DFT results

KAuSe [Cmcm, No. 63], selenium-site arsenic; r2SCAN+rVV10 with HSE06 band edges; ZPL position for hole capture by a center of charge -1: 1.40 eV; relaxation energy for hole capture in charge state -1: 0.26 eV; average phonon energy for hole capture in charge state -1: 18 meV; lower bound on the Huang–Rhys factor S for hole capture in charge state -1: 14.5; classical activation energy for non-radiative capture of a hole by the defect with charge -1: 1.27 eV; PL peak position for radiative hole capture by the -1 charge state: 1.14 eV
ordered SiTe$_{0.5}$Se$_{1.5}$(40$\bar{1}$) surface [Cm, No. 8], Se-terminated, with Te beneath, from the bulk band edges; r2SCAN+rVV10; EA: 4.05 eV
CsSbF$_6$ [R$\bar{3}$, No. 148], interstitial fluorine; r2SCAN with HSE06 band edges; PL FWHM (300 K, electron capture, initial charge 0): 0.82 eV
chalcopyrite AgGaSe2 [I-42d], (101) surface, ending in Se over Ga, from the bulk band edges; HSE; VBM depth below vacuum: 6.06 eV